Computed values

Formula; Symmetry; Case; Theory; Remark; Result
MnCsS3; P-1; at T = 300 K; r²SCAN+rVV10; "metallic, and in good metals electrons carry most of the heat; the lattice part leaves out scattering by electrons, so may be too high"; "lattice thermal conductivity κL of an individual 100 nm crystallite along the a axis 0.97 W m⁻¹ K⁻¹; κL ∥ b (within one 100 nm grain) 0.60 W m⁻¹ K⁻¹; c-axis lattice thermal conductivity of a single 100 nm grain 0.41 W m⁻¹ K⁻¹"
barium fluorogermanate; R-3m; conduction electrons; HSE06 + SOC; -; "thermopower at 600 K for a doping level of 1e+18 cm⁻³ -512 μV K⁻¹; thermopower at 600 K for a doping level of 1e+19 cm⁻³ -316 μV K⁻¹; thermopower at 600 K for a doping level of 1e+20 cm⁻³ -138 μV K⁻¹"
maleevite (BaSi2B2O8); -; at T = 300 K; DFT (r2SCAN); -; "lattice thermal conductivity along the a axis 3.7 W m⁻¹ K⁻¹; lattice thermal conductivity along the b axis 6.1 W m⁻¹ K⁻¹; lattice thermal conductivity along [001] 4.0 W m⁻¹ K⁻¹"
In3P2O8; I-43d; -; DFT (r2SCAN); signs depend on the cell's orientation; e14 component of the piezoelectric stress tensor 0.95 C/m²
lead potassium sulfate; R-3m; -; DFT (r2SCAN); -; "centroid of the K-projected phonon DOS 135 cm-1; centroid of the Pb-projected phonon DOS 57 cm-1; centroid of the S-projected phonon DOS 668 cm-1; centroid of the O-projected phonon DOS 483 cm-1"
InCr(BF4)F2; P1; -; r²SCAN+U; -; "maximum phonon frequency 1182 cm-1; ωLO,max at Γ 1182 cm-1; arithmetic mean of the phonon frequencies 340 cm-1; Debye temperature ΘD based on the mean phonon frequency ⟨ω⟩ 652 K; widest gap in the phonon density of states 195 cm-1; ZPVE 63.2 meV per atom"
ordered Mg0.5Cd0.5SiP2; I-4; -; DFT (r2SCAN); -; "Kurtz–Perry effective second-harmonic generation coefficient dKP 46.9 pm/V; largest nonlinear optical coefficient d with fundamental and second harmonic polarised in the same direction 64.1 pm/V; Miller's delta 0.105 pm/V"
CuGaSe2; P3m1; -; DFT (r2SCAN); may be too low, without LO-TO splitting; maximum phonon frequency 285 cm-1